Computed values

Task: estimate the r²SCAN result for Sn3CGe2 in P3m1 (remark: doubtful).
Answer: N(E) within ~0.4 eV of E$_F$ 0.119 states/eV per atom

Q: What does optB88-vdW give for Zr2TiN3 in P2/m?
A: The N(E) within ~0.4 eV of E$_F$ is 0.394 states/eV per atom.

Q: What does r²SCAN give for a molybdenum substitutional on titanium in C54 TiSi$_2$ in Fddd (1 in 12)?
A: The N(E) within ~0.4 eV of E$_F$ is 0.299 states/eV per atom.

Task: estimate the TPSS result for Ni$_2$Co$_2$MoV in C2.
Answer: N(E) within ~0.4 eV of E$_F$ 1.152 states/eV per atom

Q: What does GGA-PBEsol give for AlMo$_4$S$_8$ in I-4m2?
A: The N(E) within ~0.4 eV of E$_F$ is 0.522 states/eV per atom.

Q: What does SCAN give for a neutral carbon vacancy (site 2 of 2) in Nb$_4$C$_3$N in Fmm2 (24-atom cell)?
A: The N(E) within ~0.4 eV of E$_F$ is 0.571 states/eV per atom.

Q: What does LDA give for Hf4NbN5 in R-3m?
A: The N(E) within ~0.4 eV of E$_F$ is 0.312 states/eV per atom.

Q: What does GGA-PBE give for a neutral aluminum-on-tungsten antisite in AlWNbC in P6$_3$mc (32-atom cell)?
A: The N(E) within ~0.4 eV of E$_F$ is 0.429 states/eV per atom.

Task: estimate the SCAN result for a neutral silicon-on-germanium antisite (3-fold site) in SnSi$_4$C$_3$Ge$_2$ in P3m1 (30-atom cell).
Answer: N(E) within ~0.4 eV of E$_F$ 0.114 states/eV per atom

Q: What does LDA give for ReMoS$_4$ in C2/m?
A: The N(E) within ~0.4 eV of E$_F$ is 0.453 states/eV per atom.

Task: estimate the optB88-vdW result for Hf2TiN3 in Immm.
Answer: N(E) within ~0.4 eV of E$_F$ 0.367 states/eV per atom

Q: What does GGA-PBEsol give for Ga substituting for Fe (site 1 of 2) in Fe3NiO4 in Pmmm (under +1% of biaxial strain in the (001) plane ({110} on the underlying cubic axes), 8.33% Ga) (remark: doubtful)?
A: The N(E) within ~0.4 eV of E$_F$ is 0.906 states/eV per atom and the spin polarization ratio near the Fermi energy is -65.62 %.

Task: estimate the GGA-PBEsol result for a neutral O vacancy in IrO2 in P42/mnm (24-atom cell).
Answer: N(E) within ~0.4 eV of E$_F$ 0.478 states/eV per atom

Q: What does GGA-PBEsol give for Sn$_{15}$GaGe$_{16}$ in I-43m (remark: doubtful)?
A: The N(E) within ~0.4 eV of E$_F$ is 0.118 states/eV per atom.

Task: estimate the LAK result for AlTa$_3$CN$_3$ in Pmm2.
Answer: N(E) within ~0.4 eV of E$_F$ 0.264 states/eV per atom

Q: What does optB88-vdW give for NbMoSe$_4$ in P-6m2?
A: The N(E) within ~0.4 eV of E$_F$ is 0.400 states/eV per atom.

Task: estimate the GGA-PBE result for ordered TiSi$_{0.75}$Ge$_{0.25}$ in Pmmm.
Answer: N(E) within ~0.4 eV of E$_F$ 0.620 states/eV per atom

Task: estimate the PBE+rVV10L result for the (010) surface plane of orthorhombic NiGe in Pnma (7.0 Å film).
Answer: N(E) within ~0.4 eV of E$_F$ 0.557 states/eV per atom

Task: estimate the r²SCAN result for B$_2$CTe in R3m.
Answer: N(E) within ~0.4 eV of E$_F$ 0.202 states/eV per atom

Task: estimate the rSCAN result for a tin substitutional on zinc in ZnLi$_3$ in Fm-3m (1 in 8).
Answer: N(E) within ~0.4 eV of E$_F$ 0.379 states/eV per atom

Task: estimate the LDA result for an antimony substitutional on niobium in a sheet of Nb$_2$CS$_2$ (1 in 14).
Answer: N(E) within ~0.4 eV of E$_F$ 0.293 states/eV per atom

Task: estimate the LDA result for neutral boron in an interstitial position in B1 HfC (32-atom cell).
Answer: N(E) within ~0.4 eV of E$_F$ 0.189 states/eV per atom

Q: What does revTPSS give for CsCl-type LiHg in Pm-3m?
A: The N(E) within ~0.4 eV of E$_F$ is 0.320 states/eV per atom.

Q: What does AM05 give for Mo substituting for W in hexagonal WC in P-6m2 (25% Mo)?
A: The N(E) within ~0.4 eV of E$_F$ is 0.174 states/eV per atom.